{"compound": "In8SbAs7", "space_group": "F-43m", "method": "r2SCAN+rVV10", "bulk modulus [GPa]": 58}